Simulation summary

When Ge2H8N2 in No. 14 (at 2 GPa) is calculated with r²SCAN+D3(BJ) (remark: doubtful: two programs disagree under rVV10), the reciprocal of the direction-averaged inverse hole effective mass is 2.298 m0. When FeNb2S6 in Cm (+1.6% uniaxial strain along [010], other dimensions held) is calculated with r²SCAN+D3(BJ) (remark: doubtful), the reciprocal of the direction-averaged inverse hole effective mass is 2.212 m0. When Al5B2P5As2 in No. 44 is calculated with GGA-PBEsol, the reciprocal of the direction-averaged inverse hole effective mass is 0.362 m0. When C9H9ClN2O2 in No. 2 (+2.4% biaxial strain in the (001) plane) is calculated with r²SCAN+D3(BJ), the reciprocal of the direction-averaged inverse hole effective mass is 2.717 m0, the strain energy per atom is 0.542 meV/atom and the half-trace of the in-plane stress tensor (compression negative) is 0.374 GPa. When MgScNO in No. 57 (at 6 GPa) is calculated with GGA-PBEsol (remark: doubtful), the reciprocal of the direction-averaged inverse hole effective mass is 0.480 m0. We ran r2SCAN meta-GGA on Ga3InAlN5 in No. 160 (remark: doubtful) and found that its reciprocal of the direction-averaged inverse hole effective mass is 0.712 m0. When Cu2InGaS4 in No. 121 (at 3 GPa) is calculated with GGA-PBEsol, the reciprocal of the direction-averaged inverse hole effective mass is 0.240 m0. We ran r2SCAN meta-GGA on Cs2Hg2Te3 in C2/m and found that its reciprocal of the direction-averaged inverse hole effective mass is 0.467 m0. When CHN5O3 in No. 9 (-2.4% uniaxial strain along [001], other dimensions held) is calculated with r²SCAN+D3(BJ) (remark: doubtful), the reciprocal of the direction-averaged inverse hole effective mass is 4.101 m0. We ran GFN1-xTB (tight binding) on Cu4I3Cl in No. 215 (-0.5% biaxial strain in the (001) plane) and found that its reciprocal of the direction-averaged inverse hole effective mass is 1.091 m0, its strain energy per atom is 0.208 meV/atom and its half-trace of the in-plane stress tensor (compression negative) is -0.245 GPa. We ran r2SCAN meta-GGA on Hf2RuPdAs2 in No. 122 and found that its reciprocal of the direction-averaged inverse hole effective mass is 0.286 m0. We ran rev-vdW-DF2 on alpha-KrF2 in I4/mmm (at 1 GPa) (remark: doubtful) and found that its reciprocal of the direction-averaged inverse hole effective mass is 2.815 m0. When HfSn2S5Se in No. 8 (at 1 GPa) is calculated with DFT-LDA (remark: doubtful), the reciprocal of the direction-averaged inverse hole effective mass is 0.587 m0. When rosiaite (lead metaantimonate) (+1.5% uniaxial strain along [1-100]) is calculated with DFT-LDA, the reciprocal of the direction-averaged inverse hole effective mass is 0.680 m0, the strain energy per atom is 1.437 meV/atom and the tension-positive uniaxial stress is 2.142 GPa. We ran r²SCAN+D3(BJ) on AsOF in No. 9 (+1% biaxial strain in the (100) plane) and found that its reciprocal of the direction-averaged inverse hole effective mass is 1.777 m0, its strain energy per atom is 0.478 meV/atom and its half-trace of the in-plane stress tensor (compression negative) is 0.461 GPa. When CsSn2Br5 in No. 140 (+1.5% uniaxial strain along [110]) is calculated with r2SCAN meta-GGA (remark: doubtful), the reciprocal of the direction-averaged inverse hole effective mass is 1.920 m0. When C23H6F10O2S2 in No. 2 is calculated with DFT-LDA (remark: doubtful), the reciprocal of the direction-averaged inverse hole effective mass is 2.955 m0. When FeSbSe in No. 14 (+2.4% biaxial strain in the (001) plane, other dimensions held) is calculated with r2SCAN meta-GGA (remark: doubtful), the reciprocal of the direction-averaged inverse hole effective mass is 1.064 m0. When CaS2C2O6F6 in R-3 (-2.4% biaxial strain in the (0001) plane) is calculated with r²SCAN+D3(BJ) (remark: doubtful), the reciprocal of the direction-averaged inverse hole effective mass is 4.893 m0. When TiGe2O6 in No. 162 is calculated with TASK, the reciprocal of the direction-averaged inverse hole effective mass is 1.143 m0. We ran r²SCAN+D3(BJ) on gallium monosulfide (GaS) in No. 166 (+1% biaxial strain in the (10-10) plane) and found that its reciprocal of the direction-averaged inverse hole effective mass is 0.484 m0, its strain energy per atom is 0.891 meV/atom and its half-trace of the in-plane stress tensor (compression negative) is 0.802 GPa. We ran DFT-LDA on C6H2I2N2O in No. 19 and found that its reciprocal of the direction-averaged inverse hole effective mass is 1.754 m0. We ran DFT-LDA on LiBi4Nb3O14 in No. 15 (+4.5% shear strain between [001] and [010]) and found that its reciprocal of the direction-averaged inverse hole effective mass is 1.290 m0. We ran WC on Tl2MnF4 in No. 139 and found that its reciprocal of the direction-averaged inverse hole effective mass is 1.157 m0 and its maximum local spin moment is 4.550 Bohr magnetons.